Simulation summary

Formula & System & Functional & Remark & Infrared band strength per cell for out-of-plane polarisation [km/mol] \\
\hline
Si(111), with one H on each top Si atom & band of the rock of CH3 bonded to N (mixed with the rock of CH3 bonded to C; the lower in wavenumber of 2 such; 6 modes per cell) at the reacting site after the step Si-H* + Hf(NEtMe)4 → Si-Hf(NEtMe)3* + HNEtMe, 1.2 nm² cell & DFT (PBEsol) & not checked against measurements; the product may have lower forms & 8.0 \\
amorphous SiO$_2$ with 4.1 OH/nm² & band of the O-H stretch of OH bonded to Si (2 modes per cell) at the reacting site before the step O-H* + SiH2I2 → O-SiH2I* + HI, cell area 1.5 nm² & DFT (PBEsol) & not checked against measurements; one small patch, and a learned potential made the glass & 67 \\